DFT results

| Compound | Symmetry | Method | Remark | Heat of formation [eV per atom] |
|---|---|---|---|---|
| MgAsSe3 | R-3 | rVV10 | - | -0.5 |
| RbKS5 | Cm | PBEsol | - | -0.6 |
| ScLiGa2 | R-3m | PBEsol | - | -0.4 |
| AlAsSe3 | C2/m | MACE-MPA-0+D3(BJ) (machine-learned potential) | - | -0.4 |
| BeCuAgSnTe4 | I-4 | r2SCAN | - | -0.2 |
| ordered Cd0.25Zn0.75S0.5Se0.5 | Amm2 | PBEsol+D3(BJ) | doubtful: it includes the strain energy of another functional's geometry | -0.7 |
| Rb2Li2ThO4 | C2/m | MACE-MPA-0 (machine-learned potential) | - | -2.4 |
| Sc3GeO | Pm-3m | RPA@r²SCAN | - | -1.5 |